SnCuLa$_3$S$_7$ (P6$_3$) was studied in r2SCAN+SOC, where its calculated smallest direct gap equals 2.190 eV.